Compound, Space group, Case, Method, Remark, Defect formation enthalpy ΔH_f [eV]
V2Cr3, I4/mmm, "neutral Cr-on-V antisite, 25-atom cell, V-rich", MACE-MPA-0 (machine-learned potential), -, 0.36
Ba2GaAl4Si3, "P-4m2, tetragonal", "neutral Ba_Ga center, 40-atom host supercell, chemical potentials taken from the elemental phases", hybrid DFT (HSE06), doubtful: it includes the strain energy of another functional's geometry, 3.70
Sn3BiTe4, "R-3m, rhombohedral", "neutral O_i center, 32-atom host supercell, chemical potentials taken from the elemental phases", DFT (PBEsol), -, -1.54
Cd2HgS2Te, "Imm2, orthorhombic", "neutral S_Te center, 30-atom host supercell, chemical potentials taken from the elemental phases", PBEsol+D3(BJ), doubtful: it includes the strain energy of another functional's geometry, -0.46
BaSrZnAl, "R3m, rhombohedral", "neutral Ba_Sr center, 28-atom host supercell, chemical potentials taken from the elemental phases", DFT (r2SCAN), -, 0.05
Ca2RuPt3Si4, "P-4m2, tetragonal", "neutral Ru_Pt center (5-fold site), 30-atom host supercell, chemical potentials taken from the elemental phases", DFT (PBEsol), -, 1.27
TaFe4In, "F-43m, cubic", "neutral V_In center, 24-atom host supercell, chemical potentials taken from the elemental phases", DFT (PBEsol), -, 2.59
SnZnGe2O6, "R3, rhombohedral", "neutral F_i center, 40-atom host supercell, chemical potentials taken from the elemental phases", DFT (PBEsol), -, -1.60
Hf5TiC6, P-3m1, "neutral B interstitial, 36-atom cell, from the pure elements", r²SCAN+SOC, doubtful: it includes the strain energy of another functional's geometry, 1.45
Ti4NbNi3Ge4, "Pm, monoclinic", "neutral Ni_Ti center (next to 5 Ge), 24-atom host supercell, chemical potentials taken from the elemental phases", PET-OMat-S (machine-learned potential), -, 1.43
Li4NpO5, "I4/m, tetragonal", "neutral V_O center (next to 4 Li and 2 Np), 30-atom host supercell, chemical potentials taken from the elemental phases", hybrid DFT (HSE06), doubtful: it includes the strain energy of another functional's geometry, 4.94
ZrTi6Sn4, "R-3m, rhombohedral", "neutral Sn_i center, 33-atom host supercell, chemical potentials taken from the elemental phases", DFT (r2SCAN), -, 3.43
SnZrGe2O7, "C2, monoclinic", "neutral V_O center (site 3 of 4), 33-atom host supercell, chemical potentials taken from the elemental phases", DFT (r2SCAN), -, 3.91
Y2HfN3, "P-3m1, trigonal", "neutral C_i center, 24-atom host supercell, chemical potentials taken from the elemental phases", MACE-MPA-0 (machine-learned potential), -, 3.77
Ga4Al3As7, "P1, triclinic", "neutral As_Ga center (site 2 of 2), 42-atom host supercell, chemical potentials taken from the elemental phases", PET-OMat-S (machine-learned potential), -, 1.81
ZrTi2VN4, "F222, orthorhombic", "neutral Vac_N center (next to 3 Ti, 1 V and 2 Zr), 32-atom host supercell, chemical potentials taken from the elemental phases", r²SCAN+rVV10, doubtful: it includes the strain energy of another functional's geometry, 3.21
Ga3Al4P7, "R3, rhombohedral", "neutral V_Al center (site 1 of 2), 28-atom host supercell, chemical potentials taken from the elemental phases", PBEsol+D3(BJ), doubtful: it includes the strain energy of another functional's geometry, 5.33
TaPt2S2Se4, "Cm, monoclinic", "neutral V_S center (next to 2 Pt and 1 Ta), 27-atom host supercell, chemical potentials taken from the elemental phases", rVV10, -, 1.98
V10Ge7, "P-31m, trigonal", "neutral vanadium-on-Ge antisite defect (6-fold site), V-rich limit, 34-atom supercell", DFT (PBEsol), -, 0.71
B5PAs2Sb2, "Imm2, orthorhombic", "neutral O_i center, 50-atom host supercell, chemical potentials taken from the elemental phases", hybrid DFT (HSE06), doubtful: it includes the strain energy of another functional's geometry, -1.68
Mg3Zn8Ga, "Cm, monoclinic", "neutral V_Mg center (next to 1 Ga, 3 Mg and 12 Zn), 36-atom host supercell, chemical potentials taken from the elemental phases", DFT (LDA), doubtful: it includes the strain energy of another functional's geometry, 1.89
HfTaSnSe6, "Cm, monoclinic", "neutral H_i center, 27-atom host supercell, chemical potentials taken from the elemental phases", optB88-vdW, doubtful: it includes the strain energy of another functional's geometry, 0.45
ordered In0.75Ga0.25As0.75Sb0.25, "Amm2, orthorhombic", "neutral V_In center (next to 4 As), 32-atom host supercell, chemical potentials taken from the elemental phases", DFT (PBEsol), -, 3.07
HfNbRh6, "P4/mmm, tetragonal", "neutral Hf_Rh center (site 1 of 2), 32-atom host supercell, chemical potentials taken from the elemental phases", DFT (PBEsol), -, 0.44